At the PBEsol, harmonic level, Hf2PdGe2 (I4/mmm, #139) (element: Ge) shows a one-dimensional root mean square displacement of germanium atoms at 298 K (PBEsol) of 0.075 Å.